{"compound": "baddeleyite-type hafnium dioxide", "system": "C replacing O next to Y replacing Hf, charge +2, spin 1/2, on the O site with 3 Hf at a mean 2.08 Å, about C1 symmetry, nucleus: Hf with 6 O at 2.06 to 2.22 Å and 1 C at 2.30 Å, 2.3 Å from the atom with the most spin", "method": "DD-PBE0 on HSE06 geometries", "remark": "the isotropic part lacks core polarization", "¹⁷⁷Hf isotropic hyperfine parameter a_iso [MHz]": 39.3, "¹⁷⁷Hf anisotropic hyperfine parameter b (A∥ = a + 2b) [MHz]": 11.7}
{"compound": "β-trisilicon tetranitride", "system": "Hf replacing Si next to an O interstitial, charge -1, spin 1/2, about C1 symmetry, nucleus: Hf with 4 N at 1.99 to 2.08 Å and 1 O at 2.04 Å, part of the defect, 2.04 Å from the atom with the most spin", "method": "DD-PBE0 on HSE06 geometries", "remark": "this charge is never the stable one; the isotropic part lacks core polarization", "¹⁷⁷Hf isotropic hyperfine parameter a_iso [MHz]": -30.8, "¹⁷⁷Hf anisotropic hyperfine parameter b (A∥ = a + 2b) [MHz]": 1.55}
{"compound": "ordered Hf₀.₅Zr₀.₅O₂", "space_group": "Pc, monoclinic", "system": "Zn replacing Hf, polar orthorhombic phase, Hf and Zr in alternate (001) planes, charge -1, spin 1/2, about C1 symmetry, nucleus: Hf with 7 O at 2.02 to 2.26 Å, 2.26 Å from the atom with the most spin", "method": "DD-PBE0 on HSE06 geometries", "remark": "this charge is never the stable one; the isotropic part lacks core polarization", "¹⁷⁷Hf isotropic hyperfine parameter a_iso [MHz]": -14.8, "¹⁷⁷Hf anisotropic hyperfine parameter b (A∥ = a + 2b) [MHz]": -0.62}
{"compound": "HfSiO₄ (hafnium(IV) silicate)", "space_group": "I4₁/amd, tetragonal", "system": "Mn replacing Hf, charge +1, spin 2, about Cs symmetry, nucleus: Hf with 8 O at 2.06 to 2.38 Å, 3.9 Å from the atom with the most spin", "method": "HSE06", "remark": "hardly checked against measurements for such a metal; the ground state is unsure; the isotropic part lacks core polarization", "¹⁷⁷Hf isotropic hyperfine parameter a_iso [MHz]": -3.34, "¹⁷⁷Hf anisotropic hyperfine parameter b (A∥ = a + 2b) [MHz]": -0.05}